Computed values

## reaction Rh(cod)(Cp)* → Rh(cyclo[CH2CH2CHCHCH2CHCHCH])(Cp)* + H* on Rh(211) precovered with 7.3 CO per nm², 1.78 nm² cell, cod: 1,5-cyclooctadiene
RPBE//rev-vdW-DF2 results
remark: the barrier may be far too high, as the path may not begin at the reactant's lowest pose
energy of the transition state relative to the gas-phase reactant: 3.95 eV
energy of the transition state less that on the clean surface, both relative to the gas: 3.23 eV